Computed values

compound; case; method; d_min(K–Ga), q = +1 [Å]
gallium phosphide; potassium interstitial; r2SCAN meta-GGA; 2.60